Computed values

- substrate-free film with 6 layers of cations cut parallel to (100) from a theta-phase Al₂O₃ crystal (C2/m), indexed on a 11.8 × 2.9 × 5.6 Å cell, 2×1 cell, with 1 NH3 taken up on each face per 33 Å² cell: one-shot HSE06 on r²SCAN+rVV10 orbitals and geometries (remark: this method missed its lab check; sensitive to the arrangement of H; the k-mesh can miss a band edge) bulk-referenced ionization potential (average of the two surfaces) 5.20 eV
- gas-phase dissociative electron attachment e⁻ + AlH2(SMe) → AlH(SMe)⁻ + H: ωB97M-V//ωB97X-D3(BJ) (remark: not checked against measurements) reaction threshold energy from thermochemistry at 0 K 2.05 eV
- HF-aided reaction of liquid water with Si(SiH₃)₃-Cl (a cluster model of silicon after a halogen etch) that breaks the Si-Cl bond, 3 further explicit waters, etchant at 1 mol/L, an alternative to the lowest path found, direct path with no adduct: LC-ωPBE-D3(BJ)/SMD//B3LYP-D4 (remark: this method missed its lab check) Gibbs energy of activation at 25 °C taken as the largest increase from the reactants or any preceding minimum 43.5 kJ mol⁻¹
- Si, defect pair of C at a substitutional site and N at a substitutional site, charge 0, spin 1/2, about C3v symmetry, nucleus: Si with 4 Si at 2.35 to 2.36 Å, 4.03 Å from the atom with the most spin, mean of 3 alike: r²SCAN on HSE06 geometries (remark: sensitive to the k-mesh; the isotropic part lacks core polarization) ²⁹Si a_iso 4.50 MHz, ²⁹Si dipolar hyperfine coupling T (A∥ = a_iso + 2T) -0.66 MHz
- the gas-phase dissociation SnH(NMe2) → SnH + NMe2: B2GP-PLYP-D3(BJ)//ωB97X-D3(BJ) (remark: not checked against measurements) bond dissociation energy D_0 2.79 eV
- Pt₂Te₃ in R3̄m, r2SCAN structure: r²SCAN + Boltzmann transport with a constant mean free path (remark: this method missed its lab check; without dispersion, so weakly bound layers or chains may lie too far apart; so anisotropic that a polycrystal's value can lie far from the mean) 295 K ordinary Hall coeff. (low field, B along a, − for electrons, + for holes) 5.80 ×10⁻¹⁰ m³/C, ordinary Hall coefficient R_0 in the low-field limit (T = 295 K, H ∥ c, negative for electrons) 7.39 ×10⁻¹⁰ m³/C, directionally averaged low-field Hall coefficient R_0 at T = 295 K 6.33 ×10⁻¹⁰ m³/C
- bare (0001) face of ruthenium, reaction Hf(NMe2)4 → C8H23HfN4* + H* (by C-H scission; Hf(NMe2)4 = tetrakis(dimethylamido)hafnium) at a full inhibitor layer of methoxytrimethylsilane (bound by SiMe3(OMe) → SiC4H11O* + ½ H2; 2.5 per nm²), less one molecule per cell,, 1.57 nm² cell: rev-vdW-DF2//r²SCAN+rVV10 (remark: not checked against measurements; a higher saddle may lie on the way; an unconfirmed saddle; the inhibitors move aside, over an unknown barrier) transition-state level, with the zero of energy at the separated reactants -0.66 eV, transition-state energy relative to the adsorbed state 0.27 eV, shift of the transition-state energy by the inhibitor, inhibited less uninhibited surface, each at its best site 2.17 eV
- NH₂/NH-terminated amorphous Si₃N₄ (4.3 NH₂/nm², 4.3 NH/nm²), reaction N-H* + Ru(tmm)(CO)3 → N-Ru(CO)3(tmm·H)* (Ru(tmm)(CO)3 = tricarbonyl(trimethylenemethane)ruthenium) at a full inhibitor layer of benzotriazole (bound by benzotriazole + NH2* → C6H4N3* + NH3; 3.4 per nm²), 1.16 nm² cell, gas at 10 Pa: transition-state theory on r²SCAN+rVV10 (remark: not checked against measurements; a higher saddle may lie on the way; from a constrained structure, not a true saddle; its edge-sharing tetrahedra may be unusually reactive; one patch of a glass that a learned potential made; the slab has a lower form; the true top may be higher; with estimated vibrations) Arrhenius activation energy of the surface reaction starting from the adsorbed state at 250 °C 2.89 eV, log10 of the pre-exponential factor for the reaction from the adsorbed state in s⁻¹ at 250 °C 13.2, log k (base 10, k in s⁻¹) for the surface reaction from the adsorbed state at 250 °C -14.7, log10 of the reverse rate constant in s⁻¹ at 250 °C 7.1, log10 of the site-normalized forward reaction rate in s⁻¹ at 250 °C, treating the reaction as irreversible -23.3
- bare (110) face of tungsten, reaction [C2H6N]* + Hf(NEtMe)4 → NEtMe* + [C2H6N]Hf(NEtMe)3 (Hf(NEtMe)4 = tetrakis(ethylmethylamido)hafnium) at a full inhibitor layer of bis(dimethylamino)dimethylsilane (bound by SiMe2(NMe2)2 → SiC4H12N* + C2H6N*; 1.3 per nm²), 1.48 nm² cell, gas at 10 Pa: transition-state theory on optB88-vdW//r²SCAN+rVV10 (remark: not checked against measurements; from a constrained structure, not a true saddle; with estimated vibrations) log k (base 10, k in s⁻¹) for the surface reaction from the adsorbed state at 250 °C -23.6
- a (001) superlattice of rutile TiO2 and GeO2, 3 and 1 cation planes in turn, stress-free, space group Amm2, the ideal rutile cell's axes a ≤ b: LDA (remark: the same calculation in r2SCAN+rVV10 missed its lab check; the cell is polar, so this may be a frozen ferroelectric's response; undoped rutile TiO2 comes out much too soft) soft TO mode frequency for E ∥ a 136 cm^-1, soft-mode frequency ω_s in the b direction 136 cm^-1, c-axis soft-mode frequency 123 cm^-1, a-axis soft-mode contribution normalized to the a-axis ionic dielectric constant 0.30, fraction of the b-axis ionic permittivity due to the soft mode 0.30, soft-mode fraction of the ionic dielectric constant along c 0.58
- bare (111) face of platinum, reaction Mo(PhEt)2 → Mo(PhEt)* + PhEt* (Mo(PhEt)2 = bis(ethylbenzene)molybdenum), 1.07 nm² cell: rev-vdW-DF2//r²SCAN+rVV10 (remark: not checked against measurements; a structure isn't fully relaxed; its electronic state is in doubt) ΔE_rxn (separated reactants → adsorbed products) -3.28 eV
- tetragonal (P42/nmc) Hf₀.₅Zr₀.₅O₂ co-doped with Al on 3.12% and Sc on 3.12% of the cation sites, with compensating vacancies on 1.56% of the O sites, stress-free, one quasi-random Hf15Zr15AlScO63 cell: r²SCAN+rVV10 (remark: not checked against measurements; the tetragonal cell is distorted, and is tetragonal only on average) minimum pseudocubic lattice parameter 5.059 Å, intermediate pseudocubic lattice parameter 5.070 Å, length of the longest pseudocubic cell edge 5.172 Å
- monoclinic HfO₂ in P2₁/c, F substituting for O, charge 0, spin 1/2, on the O site with 3 Hf at a mean 2.08 Å, about C1 symmetry, nucleus: Hf with 7 O at 2.04 to 2.26 Å, 5.66 Å from the atom with the most spin: DD-PBE0 on HSE06 geometries (remark: hardly checked against measurements for such a metal; the orbital term is left out, and may be large; the isotropic part lacks core polarization) A_iso(¹⁷⁷Hf) 17.9 MHz, axial part (A∥ − A_iso)/2 of the ¹⁷⁷Hf hyperfine tensor -0.44 MHz
- amorphous In-Ga-Zn oxide (In:Ga:Zn = 5:1:3), Ga atom (bonded to 5 O; 3.85 Å from the defect) at an O vacancy (charge +2; the missing O was bonded to 1 Ga and 2 Zn; nearest metals Zn at 2.4 Å, Ga at 2.5 Å, Zn at 2.7 Å, Zn at 3.0 Å and Zn at 3.4 Å): r2SCAN (remark: not checked against measurements; a learned potential made the glass; includes a lasting rearrangement of the glass; without the cell's charged background, about 0.2 eV higher per unit of positive charge; with the core hole its sign may differ) initial-state Ga 1s core-level shift (CLS) from the mean Ga binding energy in the defect-free film 0.36 eV, Ga 1s BE shift (initial state only, same atom, defective minus pristine) 0.15 eV
- Ti-site-substituted SrTiO₃ in the perovskite structure (1 Zr per 4 f.u.), (110) film clamped to the lattice of SrRuO3, space group P1, pseudocubic axes a ≤ b: LDA (remark: not checked against measurements; for one orientation of the dopants) a 3.894 Å, b 3.911 Å, c-axis length 3.864 Å, volume per f.u. 58.84 Å^3, ⟨B–X–B⟩ angle (B = octahedral cation, X = bridging anion) 164.2 degrees, maximum angular distortion of the unit cell from 90° 1.1 degrees
- individual Cu atom on a free-standing 1H-MoS₂ monolayer in which O occupies one S site of the upper S plane, at the transition state for passing through: r²SCAN+rVV10 minimum Cu–Mo distance 2.37 Å, E_def(sheet) 6.46 eV
- gas-phase ion-pair formation e⁻ + nPr → CH3CH2CH⁺ (rearranged) + H⁻ + e⁻, parent molecule: propyl radical: B2GP-PLYP-D3(BJ)//ωB97X-D3(BJ) (remark: not checked against measurements) reaction threshold energy from thermochemistry at 0 K 10.36 eV
- Si₀.₅Ge₀.₅(100)-(2×1) with one H per dimer atom, after F substitution of 0.8 H per nm², reaction H(surface) + 1/2 F2(g) → F(surface) + 1/2 H2(g), 1.23 nm² cell: RPBE//r²SCAN+rVV10 (remark: r2SCAN+rVV10 missed its lab check on metals; one random arrangement of the alloy) mean energy of reaction for building up this coverage from zero -3.55 eV
- elementary step SiHCl₂* + * → SiCl₂* + H* on tetragonal WSi₂(112) with Si termination: optB88-vdW//rev-vdW-DF2 (remark: the same calculation in rev-vdW-DF2 missed its lab check) energy barrier for the surface reaction from the adsorbed initial state 0.62 eV
- gas-phase dissociation GeMe(SiH3)⁻ → GeMe + SiH3⁻: ωB97M-V//ωB97X-D3(BJ) (remark: not checked against measurements) reaction energy for dissociation at 0 K 2.20 eV
- CsCl-type RuAl Σ3 (111)[11̄0] symmetric tilt boundary with Co replacing Ru, 1.62 solute atoms per nm²: r2SCAN shortest Co–Ru interatomic distance 2.31 Å, shortest Co–Al interatomic distance 2.51 Å, Co solute Bader net charge -1.29 e, grain boundary expansion relative to the clean boundary, measured along the boundary normal -0.04 Å
- tetragonal (P42/nmc) Hf0.5Zr0.5O2 with Mg on 3.12% of the cation sites and compensating vacancies on 1.56% of the O sites, clamped to the polar phase's (111) plane at -3% biaxial strain, in its own lowest orientation, one quasi-random Zr16Hf15MgO63 cell: r²SCAN+rVV10 (remark: the tetragonal cell is distorted, and is tetragonal only on average) ρ 7.903 g/cm³, effective polar optical phonon frequency 281 cm^-1
- HfO₂ in the monoclinic P21/c phase with cation-site fractions of 12.5% Y and 6.25% Ce and a compensating O-site vacancy fraction of 3.12%, stress-free, one quasi-random Hf26Y4Ce2O62 cell: r²SCAN+rVV10 average QTAIM atomic charge of Y 2.25 e, average QTAIM atomic charge of Hf 2.71 e, average QTAIM atomic charge of Ce 2.40 e, average QTAIM atomic charge of O -1.36 e
- interstitial Cl in amorphous Ga-Zn oxide (Ga:Zn = 5:1), at a site where it rests at charge -1 as a chloride ion, with Cl bonded to Ga at 2.26 Å, Fermi level at the conduction band minimum, against ½Cl2: DD-PBE0 (remark: a learned potential made the glass; not checked against measurements; one site in one model; includes a lasting rearrangement of the glass) formation energy in charge state -1 -2.25 eV
- zinc-blende BP, Ni in an interstitial position, neutral: PBEsol (partly with r²SCAN force constants) + T-matrix and Boltzmann transport (remark: the same calculation in r2SCAN missed its lab check) lattice thermal conductivity (LTC) with 1 × 10^17 defects/cm^3 at T = 300 K 492 W m-1 K-1, phonon thermal conductivity at 300 K and a defect density of 1 × 10¹⁸ cm⁻³ 473 W m-1 K-1, k_L (300 K, defect conc. 1e19 cm⁻³) 392 W m-1 K-1, k_ph (300 K, defect conc. 1e20 cm⁻³) 209 W m-1 K-1, lattice thermal conductivity κ_L (300 K, 1e21 defects/cm³) 63.8 W m-1 K-1
- non-resonant production of the fragment ion pair Hf⁺ + OH⁻ by electron impact on gaseous Hf(OH): B2GP-PLYP-D3(BJ)//ωB97X-D3(BJ) (remark: not checked against measurements; an atom's spin-orbit lowering may be too small) reaction threshold energy from thermochemistry at 0 K 10.44 eV
- RuSi in Pm-3m, in tension along [111], other stresses relaxed: r2SCAN (remark: past the first instability in r2SCAN) lowest phonon frequency at 10% tensile strain (small-supercell wavevectors, translational modes excluded, negative if imaginary) -2.66 THz, lowest phonon frequency at 17.5% tensile strain (small-supercell wavevectors, translational modes excluded, negative if imaginary) -4.24 THz
- 2H-MoSe₂ in P6₃/mmc, Zr substituting for Mo: DD-RSH-CAM no-phonon line energy for electron trapping by the defect in charge state -1 0.70 eV, lattice relaxation energy for electron capture by the -1 charge state 0.02 eV, E_em (radiative e⁻ capture, initial charge -1) 0.69 eV, luminescence band width at 300 K for capture of an electron by the defect with charge -1 0.07 eV
- InGaZnO₄ (amorphous, quench rate = 270 K/ps), H atom (neighbours In at 1.92 Å (which has 3 O), In at 1.93 Å (4 O); nearest O at 2.59 and 2.63 Å) at an O vacancy holding one H (charge 0; as H on metal; the missing O was bonded to 2 In and 1 Zn; nearest metals In at 1.8 Å, In at 2.0 Å, In at 2.6 Å, Ga at 3.2 Å and Ga at 3.3 Å): HSE06 on r²SCAN geometries (remark: not checked against measurements; a learned potential made the glass; this form is never the stable one in HSE06) ¹H Fermi contact hyperfine coupling 59.5 MHz, ¹H hyperfine coupling tensor principal component (smallest in magnitude) 56.5 MHz, ¹H hyperfine interaction along the principal axis of second-strongest coupling 57.0 MHz, principal ¹H hyperfine coupling constant of greatest magnitude 64.9 MHz
- gas-phase dissociative ionization e⁻ + Mo(O)MeCl → MoMeCl + O⁺ + 2 e⁻: ωB97M-V//ωB97X-D3(BJ) (remark: not checked against measurements) reaction threshold energy from thermochemistry at 0 K 20.33 eV
- amorphous Ga₂O₃, O atom (bonded to 3 Ga; 3.02 Å from the defect) at an O vacancy holding two H (charge 0; as two H on metals; the missing O was bonded to 3 Ga; nearest metals Ga at 1.7 Å, Ga at 1.9 Å, Ga at 2.1 Å, Ga at 2.9 Å and Ga at 3.2 Å): r2SCAN (remark: not checked against measurements; a learned potential made the glass; with the core hole its sign may differ) initial-state O 1s core-level shift (CLS) from the mean O binding energy in the defect-free film 0.55 eV, O 1s BE shift (initial state only, same atom, defective minus pristine) 0.01 eV
- formation of MoO* and NH₂* from MoO(NH₂)* on the Mo/N-terminated (001) facet of β-phase Mo₂N: harmonic transition-state theory on rev-vdW-DF2 (remark: this method missed its lab check on barriers) base-10 logarithm of the forward reaction rate constant in s⁻¹ at 200 °C -0.9, base-10 logarithm of the forward reaction rate constant in s⁻¹ at 300 °C 1.5, base-10 logarithm of the forward reaction rate constant in s⁻¹ at 400 °C 3.3, log10 of the reverse reaction rate per site in s⁻¹ at unit coverages and 300 °C 11.6